PBEsol ΔSCF on r²SCAN+rVV10 geometries run on clean GaAs(110), C atom (bonded to 3 F and C; C-F 1.33 to 1.36 Å, C-C 1.53 Å) of intact adsorbed hexafluoroacetylacetone (enol), at a coverage of 0.74/nm² (remark: its lab check passed, but had no case like this; less sure, as electrons probably drifted into a level that the hole pulls down) finished: C 1s binding energy (referenced to the vacuum level of the adsorbate-free surface, calibrated to one measured line) = 296.52 eV
DD-PBE0 on HSE06 geometries run on cassiterite (SnO2), Cr-on-Sn substitution, charge -1, spin 3/2, about D2h symmetry, nucleus: Cr with 6 O at 2.02 to 2.03 Å, part of the defect and with the most spin (remark: not checked against measurements) finished: ⁵³Cr quadrupole coupling constant = -3.49 MHz
HSE06-D3(BJ)//r²SCAN+rVV10 run on bare GaN(10-10), etch step *GaBr + HBr(g) → *GaBr-Br + H (on 1 N), where Br is shared with Ga (HBr splitting its H-Br bond; once the site has reacted with 1 HBr), 0.99 nm² cell finished: calculated electronic band gap of the thin slab prior to the step, with surface states included = 2.90 eV, vacuum-aligned HOMO level of the starting slab = -6.81 eV, vacuum-aligned LUMO level of the starting slab = -3.91 eV
DFT (PBEsol) run on α-cristobalite SiO2(101) slab bearing 4.9 single silanols (≡Si-OH) per square nanometer of surface, band of the Si-O stretch of OH bonded to Hf and Si (one mode per cell) at the reacting site before the step O-Hf(NEtMe)(OH)2* + H2O → O-Hf(OH)3* + HNEtMe (earlier: Hf(NEtMe)4 binds at O-H and loses NEtMe as HNEtMe, then H2O replaces the grafted group's NEtMe with OH, releasing HNEtMe (twice)), 1.6 nm² per periodic cell finished: mean internuclear distance r of the bonds taking part in the stretch = 1.672 angstrom
r²SCAN molecular dynamics run on WSe2, recoiling Se atom, 2H polytype, 3-fold W-coordinated, 150-atom supercell at 0 K, r2SCAN+rVV10 lattice constants, recoil ~3° off a bond axis, pointing away from that neighbour, 98° from the nearest bond direction, 133° from the c axis, impact parameter 2.3 Å to the Se atom 3.0 Å ahead (remark: not checked against measurements) finished: stored defect energy after relaxation (10.9 eV PKA) = 6.85 eV, stored defect energy after relaxation (11.9 eV PKA) = 6.84 eV
harmonic transition-state theory on r²SCAN+rVV10//rev-vdW-DF2 run on the reaction NH3* → NH2* + H* on Rh(211) precovered with 1.7 (Cp) per nm², 1.78 nm² cell (remark: the same calculation in rev-vdW-DF2 missed its lab check on clean surfaces' barriers; the search may have missed a lower arrangement of the layer; the slab's lower magnetic state isn't used) finished: 200 °C forward rate constant, log10(k/s⁻¹) = 5.1, 300 °C forward rate constant, log10(k/s⁻¹) = 6.3, 400 °C forward rate constant, log10(k/s⁻¹) = 7.2, log10 of the site-normalized backward rate constant in s⁻¹ at unit coverages, 300 °C = 1.0
HSE06 on r²SCAN geometries run on amorphous In-Ga-O with In:Ga = 1:5, O atom (bonded to 3 Ga; 3.31 Å from the defect) at an O vacancy with one H 4.1 Å away (charge +1; as H on metal; the missing O was bonded to 3 Ga; the metals nearest to the vacant site are Ga at 2.2 Å, Ga at 2.6 Å, Ga at 2.9 Å, Ga at 3.1 Å and Ga at 3.1 Å) (remark: such values missed their lab check; a learned potential made the glass) finished: ¹⁷O NMR quadrupolar coupling parameter C_Q = 5.38 MHz
rev-vdW-DF2 run on clean AlN(10-10) surface, ordered monolayer of the alcohol C18H38O (R-OH → RO* + H*, R = octadecyl, H* on a surface anion), 3.24 molecules/nm², 1 per cell finished: number of gauche defects in the chains = 0 per cell, average number of bonds formed with the substrate = 1 per molecule, length of the bond between the molecule's oxygen atom and the surface aluminum atom = 1.76 angstrom